Computed values

| crystal | symmetry | system | method | remark | N(E) within ~0.2 eV of E_F [states/eV per atom] |
|---|---|---|---|---|---|
| L12 ScRh3 (111) surface | - | 4.5 Å thick film | HSE | - | 0.985 |
| Sr3PdCu | - | slab model of the (010) surface, ~8 Å thick, indexed on the ordered crystal's axes, outermost Sr replaced by Ba | optB88-vdW | - | 0.765 |
| LaIrAl3 | - | (100) film, about 9 Å thick, with In for the outermost Al | r²SCAN | doubtful | 0.671 |
| LaRhBN | P4/nmm, tetragonal | - | r²SCAN | - | 0.204 |